When a Zn atom (bonded to 4 O; 3.00 Å from the defect) at interstitial H (charge -1; as a hydroxyl; nearest metals Zn at 2.4 Å, Ga at 2.4 Å, In at 2.6 Å, In at 2.8 Å and Zn at 3.0 Å) in In-Ga-Zn oxide (amorphous, 2:1:3 metal atomic ratio) is calculated with LAK on r²SCAN geometries (remark: such values missed their lab check; a learned potential made the glass; metals trap two of the electrons, and in HSE06 such forms are almost never as stable as charge +1), the ⁶⁷Zn quadrupole coupling constant (C_Q) is -25.5 MHz.
We ran r2SCAN on a Zn atom (bonded to 4 O; 2.88 Å from the defect) at interstitial H (charge +1; as a hydroxyl; nearest metals Zn at 2.5 Å, In at 2.6 Å, In at 2.7 Å, Zn at 2.9 Å and In at 3.1 Å) in In-Ga-Zn oxide (amorphous, 2:1:2 metal atomic ratio) (remark: such values missed their lab check; a learned potential made the glass; the sign means little, as η is near 1) and found that its ⁶⁷Zn quadrupole coupling constant (C_Q) is 15.3 MHz and its asymmetry parameter of the nuclear quadrupole interaction is 0.94.
When a Zn atom (bonded to 4 O; 3.73 Å from the defect) at an O vacancy holding one H (charge +1; as H on metal; the missing O was bonded to 1 Ga and 3 Zn; nearest metals Zn at 1.9 Å, Zn at 1.9 Å, Ga at 2.0 Å, Zn at 2.4 Å and Zn at 3.7 Å) in a-Ga-Zn-O (cation ratio Ga:Zn = 1:1) is calculated with HSE06 on r²SCAN geometries (remark: such values missed their lab check; a learned potential made the glass), the ⁶⁷Zn quadrupole coupling constant (C_Q) is -11.3 MHz.
When a Zn atom (bonded to 4 O at 1.93 to 2.05 Å) in a-Ga-Zn-O (cation ratio Ga:Zn = 2:1) (pristine, quenched model 4) is calculated with LAK on r²SCAN geometries (remark: such values missed their lab check; a learned potential made the glass), the ⁶⁷Zn quadrupole coupling constant (C_Q) is 17.5 MHz.
When a Zn atom (bonded to 4 O; 2.84 Å from the defect) at an O vacancy with one H 2.4 Å away (charge -1; as H on metal; the missing O was bonded to 3 Ga; the metals nearest to the vacant site are Ga at 1.5 Å, Ga at 1.7 Å, Ga at 2.1 Å, Ga at 3.1 Å and Zn at 3.4 Å) in a-Ga-Zn-O (cation ratio Ga:Zn = 5:1) is calculated with LAK on r²SCAN geometries (remark: such values missed their lab check; a learned potential made the glass; metals trap two of the electrons), the ⁶⁷Zn quadrupole coupling constant (C_Q) is -17.3 MHz.
We ran r2SCAN on a Zn atom (bonded to 4 O; 3.89 Å from the defect) at an O vacancy (charge +2; the missing O was bonded to 1 In, 2 Ga and 1 Zn; nearest metals Ga at 2.1 Å, Ga at 2.3 Å, In at 2.7 Å, Ga at 3.0 Å and Zn at 3.0 Å) in In-Ga-Zn oxide (amorphous, 2:1:1 metal atomic ratio) (remark: such values missed their lab check; a learned potential made the glass; includes a lasting rearrangement of the glass) and found that its ⁶⁷Zn quadrupole coupling constant (C_Q) is 20.8 MHz and its asymmetry parameter of the nuclear quadrupole interaction is 0.58.
We ran HSE06 on r²SCAN geometries on a Zn atom (bonded to 4 O; 3.52 Å from the defect) at an O vacancy holding one H (charge +1; as H on metal; the missing O was bonded to 2 In and 1 Ga; nearest metals In at 1.9 Å, In at 2.1 Å, Ga at 2.8 Å, Zn at 3.3 Å and Ga at 3.4 Å) in amorphous In-Ga-Zn oxide (In:Ga:Zn = 1:3:2) (remark: such values missed their lab check; a learned potential made the glass) and found that its ⁶⁷Zn quadrupole coupling constant (C_Q) is 24.0 MHz.
When a Zn atom (bonded to 3 O and 1 H; to 4 O without the defect; 1.93 Å from the defect) at an O vacancy holding two H (charge 0; as two H on metals; the missing O was bonded to 1 In and 3 Zn; nearest metals In at 2.0 Å, Zn at 2.1 Å, Zn at 2.1 Å, Zn at 2.3 Å and In at 3.3 Å) in a-In-Zn-O (cation ratio In:Zn = 1:3) is calculated with HSE06 on r²SCAN geometries (remark: such values missed their lab check; a learned potential made the glass), the ⁶⁷Zn quadrupole coupling constant (C_Q) is 29.5 MHz.